With r2SCAN ΔSCF on r2SCAN+rVV10 geometries, we obtain for a surface O atom (bonded to H and Si, and to V of the adsorbate; donating an H bond to O; 0.1 Å below the adsorbate-free surface's top heavy atom) beside the adsorbed product of the step O-H* + VCl4 → O-VCl3* + HCl on hydroxylated α-cristobalite SiO2(101) (single silanols, 4.9 OH/nm²) (surface concentration Γ = 0.61 nm⁻²) (remark: its lab check passed, but had no case like this; the product may have lower forms) an O 1s core-level binding energy (CLBE, from the surface's pre-adsorption vacuum level, aligned to one measured peak) of 538.99 eV, an O 1s chemical shift referenced to the substrate's own O 1s line of 1.02 eV, a ΔBE_initial(O 1s) vs. substrate peak of 0.97 eV and an O 1s XPS shift due to final-state effects, measured from the substrate's own peak of 0.05 eV.

Calculations on the Y–La complex (Y(Al)–La(Al)) in α-Al2O3 (R-3c) (charge +2, spin 1, about C1 symmetry, nucleus: Al with 5 O at 1.78 to 2.01 Å, 2.28 Å from the atom with the most spin) with DD-PBE0 on HSE06 geometries yield a ²⁷Al nuclear quadrupole coupling constant (NQCC) of 7.66 MHz and a net unpaired spin inside the atomic Voronoi polyhedron of -0.007 electrons.